Simulation summary

r²SCAN+U run on VOClF (space group Ima2) finished: bulk elastic modulus = 53 GPa
DFT (PBE) run on GdCoSi2 (space group Cmcm) finished: bulk elastic modulus = 121 GPa